Simulation summary

We ran harmonic transition-state theory on r2SCAN+rVV10//rev-vdW-DF2 on the reaction Al(EtCp)Cl* → Al(EtCp)* + Cl* on Al/Co-terminated CoAl(110) (remark: the same calculation in rev-vdW-DF2 missed its lab check on barriers; an adsorbate's ring lies on the surface, and has nearly left its metal; the barrier may be too low, as DFT didn't follow the whole path; the slab's lower magnetic state isn't used) and found that its log10 of the forward rate constant in s⁻¹ (200 °C) is 2.4, its log10 of the forward rate constant in s⁻¹ (300 °C) is 4.1 and its log10 of the forward rate constant in s⁻¹ (400 °C) is 5.3.
We ran r2SCAN on an O atom (of a hydroxyl; neighbours Zn at 2.03 Å (which has 4 O), Zn at 2.04 Å (4 O), Zn at 2.14 Å (4 O); H at 0.985 Å; 0.98 Å from the defect) at interstitial H (charge -1; as a hydroxyl; nearest metals Zn at 2.5 Å, Zn at 2.5 Å, Zn at 2.5 Å, Zn at 2.8 Å and Ga at 3.2 Å) in amorphous oxide with a metal composition of In:Ga:Zn = 1:1:4 (remark: not checked against measurements; a learned potential made the glass; it may ionize in a larger cell; metals trap two of the electrons, and in HSE06 such forms are almost never as stable as charge +1; without the cell's charged background, about 0.2 eV higher per unit of positive charge; with the core hole its sign may differ) and found that its initial-state O 1s binding-energy shift (relative to its element's mean in the defect-free film) is 1.04 eV and its initial-state O 1s binding-energy shift (relative to the same atom without the defect) is 1.40 eV.
When gaseous Bi2(Et)4Te (from the crystal with space group P43212, 4 formula units per primitive cell) is calculated with rev-vdW-DF2, the dipole moment is 2.17 D, the lowest harmonic wavenumber is 9 cm-1, the mean Bi-Te bond length is 2.879 Å and the mean Bi-C bond length is 2.301 Å.
When an O atom (bonded to 4 In at 2.11 to 2.44 Å) in a-In2O3 (defect-free, quenched sample 5) is calculated with r2SCAN (remark: such values missed their lab check; a learned potential made the glass), the quadrupole coupling C_Q of ¹⁷O is -2.99 MHz and the field-gradient asymmetry η is 0.76.
When a C atom (in C2H5; bonded to 2 H and C, and to Ge of the surface) of reacted AlEt3 (split into C4H10Al (on Ge) and C2H5 (on Ge)) on bare Ge(100) p(2×2) surface with tilted dimers (coverage 0.78 per nm²) is calculated with PBEsol ΔSCF on r2SCAN+rVV10 geometries (remark: its lab check passed, but had no case like this; other products may be lower), the core-level C 1s binding energy (from the vacuum level of the adsorbate-free surface, calibrated to one measured line) is 288.69 eV.
When an O atom (of a hydroxyl; neighbours Zn at 2.00 Å (which has 4 O), Zn at 2.05 Å (3 O), Zn at 2.05 Å (6 O); H at 0.980 Å; 0.98 Å from the defect) at interstitial H (charge -1; as a hydroxyl; nearest metals Zn at 2.5 Å, Zn at 2.5 Å, Zn at 2.7 Å, Ga at 2.8 Å and In at 3.1 Å) in amorphous oxide with a metal composition of In:Ga:Zn = 1:1:2 is calculated with HSE06 on r2SCAN geometries (remark: such values missed their lab check; a learned potential made the glass; it may ionize in a larger cell; metals trap two of the electrons, and in HSE06 such forms are almost never as stable as charge +1; includes a lasting rearrangement of the glass), the quadrupole coupling C_Q of ¹⁷O is -5.23 MHz and the field-gradient asymmetry η is 0.47.
We ran LAK on r2SCAN geometries on an O atom (bonded to 4 In; 3.20 Å from the defect) at an O vacancy holding two H (charge 0; as two H on metals; the missing O was bonded to 2 In and 1 Ga; nearest metals In at 1.8 Å, In at 2.1 Å, Ga at 2.9 Å, In at 3.2 Å and In at 3.5 Å) in amorphous oxide with a metal composition of In:Ga:Zn = 10:1:1 (remark: such values missed their lab check; a learned potential made the glass) and found that its quadrupole coupling C_Q of ¹⁷O is -0.88 MHz.
We ran r2SCAN+rVV10//rev-vdW-DF2 on the reaction Ru(tmm)(CO)3* → Ru(CO)3* + tmm* on Al/Ru-terminated RuAl(110) (tmm: trimethylenemethane) (remark: the same calculation in rev-vdW-DF2 missed its lab check; a pose with a barely broken bond is lower; DFT didn't follow the whole path; the slab's lower magnetic state isn't used) and found that its activation barrier from the adsorbed reactant is 0.12 eV.
When the decomposition of SiH4* into SiH3* and H* over Si/Ti-terminated TiSi2(131) in the C54 phase (lattice constants ordered a < b < c) is calculated with r2SCAN+rVV10//rev-vdW-DF2 (remark: not checked against measurements), the reaction energy (each species adsorbed separately) is -0.65 eV.
When the etch step (*Si)2GeH2 → the surface without it + GeH2(g) (GeH2 leaving; once the site has reacted with 1 H2) on Si0.5Ge0.5(100)-2×1 with one H saturating the dangling bond of each dimer atom (at the Ge that starts bonded to H at 1.53, H at 1.54, Si at 2.39 and Si at 2.40 Å, whose 2.40 Å bond breaks, whose 2.39 Å bond breaks, 1.22 nm² cell) is calculated with r2SCAN+rVV10 (remark: this method missed its lab check on barriers; no saddle was found; one random arrangement of the alloy), the activation barrier is 4.40 eV.
We ran RPBE on rescaled r2SCAN geometries on O at an interstitial site (O_{i}) in ZrB2 in No. 191 (under 1 bar each of H2O and H2, if no compound forms) (remark: not checked against measurements) and found that its log10 of the solubility in O atoms per host atom (100 °C) is -56.3, its log10 of the solubility in O atoms per host atom (400 °C) is -32.1 and its log10 of the solubility in O atoms per host atom (800 °C) is -20.8.
We ran RPBE//rev-vdW-DF2 on SiI3* dissociation to SiI2* + I* over Si-terminated HfSi(210) (lattice constants b < c < a) (remark: an adsorbate has partly split; further bonds break past the saddle) and found that its activation barrier from the adsorbed reactant is 0.00 eV.
We ran HSE06 on a C dangling bond (backed by three Si, a C adatom over a second-layer C) with B in place of the C near the interface of SiO2 on the polar faces of 4H-SiC (0.4 Å into the amorphous SiO2 from interface 1, the Si face, (0001), of 4H-SiC against SiO2) (remark: one site in one model; not checked against measurements) and found that its passivation reaction energy (negative if exothermic) exchanging atoms with α-rhombohedral B and graphite (Fermi level at mid-gap of 4H-SiC) is -1.08 eV.
When the gas-phase protolysis TaBr2Cl3 + HCl → TaBrCl4 + HBr is calculated with ωB97M-V//ωB97X-D3(BJ) (remark: this method missed its lab check on transition metals' reaction enthalpies), the reaction enthalpy at 298 K is -3.4 kJ/mol, the Gibbs energy of reaction at 100 °C and 1 bar is -4.3 kJ/mol, the Gibbs energy of reaction at 200 °C and 1 bar is -4.6 kJ/mol, the Gibbs energy of reaction at 300 °C and 1 bar is -4.9 kJ/mol and the Gibbs energy of reaction at 400 °C and 1 bar is -5.3 kJ/mol.
When Nb on Al's site in Al8SbAs7 in F-43m (an ordered alloy, on the 16e site with 4 As neighbours at a mean 2.48 Å) is calculated with r2SCAN with HSE06 band edges, the zero phonon line (electron capture at charge +1) is 1.17 eV, the relaxation energy (electron capture at charge +1) is 0.13 eV, the mean phonon energy (electron capture at charge +1) is 38 meV, the lower bound on the Huang Rhys factor (electron capture at charge +1) is 3.4, the classical barrier to nonradiative capture (electron capture at charge +1) is 2.05 eV and the emission width at 300 K (electron capture at charge +1) is 0.21 eV.
We ran r2SCAN on HSE06 geometries on B at a substitutional site adjacent to O at a substitutional site (B_{C}–O_{C}) in C in No. 227 (charge -2, spin 1/2, about C1 symmetry, nucleus: C with 4 C at 1.47 to 1.55 Å, 1.47 Å from the atom with the most spin, the lower in isotropic coupling's size of 2 such) (remark: in a test radical the isotropic part was over 25% off the all-electron value) and found that its isotropic ¹³C hyperfine coupling a is -25.8 MHz and its axial ¹³C hyperfine coupling b (A∥ = a + 2b) is 1.00 MHz.